Formula, Symmetry, System, Functional, Remark, Formation energy [eV per atom], experimental value
LaSn4, Cmcm, -, PBE, -, -0.42, -
In2Ga3AlAs6, Cm, -, LDA, -, -0.29, -
hexagonal GaTe, P63/mmc, -, SevenNet-0 (machine-learned potential), doubtful: it includes the strain energy of another functional's geometry, -0.37, "GaTe (C2/m): formation enthalpy = -78 kJ/mol (298 K, calorimetry)"
Ti3AlN4, P3m1, -, PBE, doubtful: it includes the strain energy of another functional's geometry, -1.29, -
marcasite-type OsP2, -, -, LDA, doubtful: it includes the strain energy of another functional's geometry, -0.61, formation enthalpy = -33 kcal/mol (298 K)
Pb3SSe2, Immm, -, r2SCAN, -, -0.67, -
SnGeSe2S2, C2, -, PBEsol, -, -0.29, -
Cd3HgS4, Pm, -, PET-MAD-S 1.6+D3(BJ) (machine-learned potential), -, -0.71, -
AlIn2GaAs2P2, Cmm2, -, PBEsol+D3(BJ), -, -0.24, -
Sn3CGe2, P3m1, -, PBE, doubtful: it includes the strain energy of another functional's geometry, 0.49, -
Hf2GeN4, Imma, -, PET-OMat-S+D3(BJ) (machine-learned potential), -, -1.09, -
GeSi5, C2/m, -, PBEsol, doubtful: it includes the strain energy of another functional's geometry, 0.01, -
Hf5SnC6, P-62m, -, SCAN, doubtful: it includes the strain energy of another functional's geometry, -0.48, -
Li4SrCaNb4O14, Amm2, -, r²SCAN+rVV10, doubtful: it includes the strain energy of another functional's geometry, -2.88, -
Sb2SeTe2, P21/m, -, PET-MAD-S 1.6 (machine-learned potential), -, -0.18, -
Al3PAs2, P3m1, -, PET-OMat-S (machine-learned potential), -, -0.52, -
PtPdSe2S2, Pc, -, LDA, doubtful: it includes the strain energy of another functional's geometry, -0.32, -
Zr4CN3, C2/m, -, PBE, doubtful: it includes the strain energy of another functional's geometry, -1.74, -
In2GaSc2AlN6, Cm, -, PBE, -, -0.80, -
CoNi2Fe, P4/mmm, -, PBEsol, -, -0.06, -
Co4SiGe, Pmc21, -, PBE, doubtful: it includes the strain energy of another functional's geometry, -0.22, -
Cs4SnTe4, P-43m, -, PET-OMAD-S (machine-learned potential), -, -0.82, -
LuSc3Os8, P3m1, -, r2SCAN, -, -0.44, -
CsCd4As3, R-3m, -, PBEsol, -, -0.22, -
InGa2Al2As2P3, Cm, -, PBE, -, -0.42, -
GeSnO4, P21/c, -, MACE-MPA-0 (machine-learned potential), -, -1.77, -
RbLaSi4, C2221, -, PBE, doubtful: it includes the strain energy of another functional's geometry, -0.16, -
PdAu2, I4/mmm, -, LDA, -, -0.07, -
In4GaP2As3, Imm2, -, PET-OMat-S (machine-learned potential), -, -0.25, -
Lu4Ag2LiCuS8, Cm, -, PET-OMAD-S (machine-learned potential), -, -1.35, -
GeSb2Se2Te2, R3m, "2D form, thickness 1 layer", LDA, doubtful: it includes the strain energy of another functional's geometry, -0.09, -
MgZnSnO4, Imma, -, PBEsol, -, -1.90, -